{"formula": "gaseous Ga(NMe2)2", "case": "name: bis(dimethylamido)gallium", "xc": "ωB97M-V//ωB97X-D3(BJ)", "Ga(4s) character of the hole left by vertical ionisation [%]": 29, "N(2p) character of the hole left by vertical ionisation [%]": 27, "Ga(4p) character of the hole left by vertical ionisation [%]": 26, "H(1s) character of the hole left by vertical ionisation [%]": 5}